- α-cristobalite SiO2(101) with 4.9 single silanols per nm², reaction O-Zr(C5H5)(NMe2)2* + H2O2 → O-Zr(C5H5)(NMe2)(OOH)* + HNMe2 (co-reactant's ligand exchange; following O-H* + ZrCp(NMe2)3 → O-Zr(C5H5)(NMe2)2* + HNMe2; the grafted Zr is bonded to one O of the surface), 1.63 nm² cell: HSE06-D3(BJ)//r²SCAN+rVV10 (remark: r2SCAN+rVV10 missed its lab check on barriers; a barrierless path may exist; a lower path may exist) barrier height ΔE‡ referenced to the adsorbed reactant state 0.00 eV, ΔE_TS (vs. separated reactants) -0.26 eV, reverse barrier from the adsorbed products 0.92 eV, maximum rise in energy from any state to a later one on the full reaction and desorption profile 0.50 eV